Simulation summary

NaTm(SeO4)2 (P-1) by r2SCAN → mean electron mass 0.57 electron masses
BiCu3S3 (P212121) by r2SCAN → mean electron mass 0.80 electron masses
K2AgPu2S6 (C2/m) by r2SCAN+rVV10 → mean electron mass 2.40 electron masses
Sr2ZnSnSe5 (Cmc21) by r2SCAN+rVV10 → mean electron mass 0.18 electron masses
α-ThSiO4 by r2SCAN → mean electron mass 3.50 electron masses
LiPr4CuO8 (Cmmm) by r2SCAN → mean electron mass 3.10 electron masses
Tl3Ce2NpSe6 (C2/m) by r2SCAN+rVV10 → mean electron mass 13.00 electron masses
NiPtF6 (Fm-3m) by r2SCAN+U → mean electron mass 1.20 electron masses
BaLaAgSe3 (Pnma) by r2SCAN+rVV10 → mean electron mass 1.00 electron masses
RbAuS (Cmcm) by r2SCAN+rVV10 → mean electron mass 0.47 electron masses
Cs2GeTeS2 (C2/m) by r2SCAN+rVV10 → mean electron mass 2.30 electron masses
Mn3Sb(PO4)4 (Pm) by r2SCAN+U → mean electron mass 1.30 electron masses
LiFe2P3O10 (P21/m) by r2SCAN+U → mean electron mass 36.00 electron masses
Cs3RbMg2Cl8 (P-3m1) by r2SCAN+rVV10 → mean electron mass 0.45 electron masses
Rb2BaHg2Se4 (C2/m) by r2SCAN+rVV10 → mean electron mass 0.23 electron masses
CsNaZnH4 (P21/m) by r2SCAN → mean electron mass 0.74 electron masses
Er2MgS4 (Fd-3m) by r2SCAN → mean electron mass 0.47 electron masses
RbTbMo2O8 (P-3m1) by r2SCAN → mean electron mass 1.60 electron masses
CsIn(SO4)2 (P-3) by r2SCAN → mean electron mass 0.80 electron masses
Li2PrCoH8 (P-3m1) by r2SCAN → mean electron mass 0.66 electron masses
La2PtO2 (I4/mmm) by r2SCAN → mean electron mass 0.58 electron masses
LiCrAmF6 (P21/c) by r2SCAN+U → mean electron mass 10.00 electron masses
LaCoB3O7 (Cmme) by r2SCAN+U → mean electron mass 4.70 electron masses
KTbP4O12 (P21) by r2SCAN → mean electron mass 0.55 electron masses